Calculated properties

LAK on r2SCAN geometries gives Zn-substituted AlSb (F-43m, 1.56% Zn occupancy on the Al site, 2.7×10²⁰ cm⁻³) (periodically repeated neutral impurity, at the pure host's r2SCAN+rVV10 lattice constants, SOC not included) (remark: the same calculation in HSE06 missed its lab check) an optical effective mass m*_opt (undoped host, rigid bands, same hole concentration) of 0.405 m₀ and an unscreened ħω_p (undoped host, rigid bands, same hole concentration) of 0.954 eV.

LAK on r2SCAN geometries gives GaP (F-43m) with Be on 3.12% of the Ga sites (7.7×10²⁰ cm⁻³) (periodic array of neutral dopants, at the undoped r2SCAN lattice, no spin-orbit coupling) (remark: the same calculation in HSE06 missed its lab check) an optical effective mass m*_opt (undoped host, rigid bands, same hole concentration) of 0.486 m₀ and an unscreened ħω_p (undoped host, rigid bands, same hole concentration) of 1.48 eV.

TASK on r2SCAN geometries predicts that BP (F-43m) with Si on 1.56% of the B sites (6.7×10²⁰ cm⁻³) (periodic array of neutral dopants, at the undoped r2SCAN lattice, no spin-orbit coupling) (remark: the same calculation in HSE06 missed its lab check) has an electron effective mass from the plasma frequency (undoped host, rigid bands, same n) of 0.352 m₀ and an unscreened free-carrier plasma energy from rigid filling of the undoped host's conduction bands to the same electron concentration of 1.62 eV.

TASK on r2SCAN geometries predicts that GaAlAs2 (P-4m2) with Te on 1.56% of the As sites (3.4×10²⁰ cm⁻³) (ordered alloy, periodic array of neutral dopants, at the undoped r2SCAN lattice, no spin-orbit coupling) (remark: the same calculation in HSE06 missed its lab check) has an electron effective mass from the plasma frequency (undoped host, rigid bands, same n) of 0.281 m₀ and an unscreened free-carrier plasma energy from rigid filling of the undoped host's conduction bands to the same electron concentration of 1.30 eV.

r2SCAN predicts that BP (F-43m) with a substitutional magnesium concentration of 2.7×10²¹ cm⁻³ (6.25% of the boron sublattice) (without spin-orbit coupling, periodic arrangement of neutral dopant atoms, undoped bulk r2SCAN cell dimensions) (remark: the same calculation in HSE06 missed its lab check) has an optical effective mass m*_opt (undoped host, rigid bands, same hole concentration) of 0.446 m₀ and an unscreened ħω_p (undoped host, rigid bands, same hole concentration) of 2.88 eV.

HSE06 on r2SCAN+rVV10 geometries gives HfS2:Cl (space group P-3m1) with Cl substituting 5.56% of S, [Cl_S] = 1.7×10²¹ cm⁻³ (layered crystal in bulk form, neutral dopant superlattice, r2SCAN+rVV10 cell parameters of the undoped host, SOC excluded) (remark: this method missed its lab check) an electron effective mass from the plasma frequency (undoped host, rigid bands, same n) of 0.681 m₀ and an unscreened free-carrier plasma energy from rigid filling of the undoped host's conduction bands to the same electron concentration of 1.83 eV.

r2SCAN predicts that InAlP2 (P-4m2) with Be on 6.25% of the In sites (6.8×10²⁰ cm⁻³) (ordered alloy, periodic array of neutral dopants, at the undoped r2SCAN lattice, no spin-orbit coupling) (remark: the same calculation in HSE06 missed its lab check) has an optical effective mass m*_opt (undoped host, rigid bands, same hole concentration) of 0.661 m₀ and an unscreened ħω_p (undoped host, rigid bands, same hole concentration) of 1.19 eV.

HSE06 on r2SCAN geometries gives crystalline Si3Ge (P-4m2) with 7.5×10²⁰ cm⁻³ of Tl impurities at 6.25% Ge-site occupancy (ordered alloy supercell, periodic charge-neutral doping, pristine r2SCAN lattice constants, SOC not included) (remark: this method missed its lab check) an optical effective mass m*_opt (undoped host, rigid bands, same hole concentration) of 0.348 m₀ and an unscreened ħω_p (undoped host, rigid bands, same hole concentration) of 1.73 eV.